First-principles data

Cd3Zn2Se2Te3 [#44] / HISS / calculated minimum direct band gap: 1.792 eV
CaPdCuZn [#160], (11-20) slab, 6.4 Å film / DFT (PBEsol) / electron work function: 3.99 eV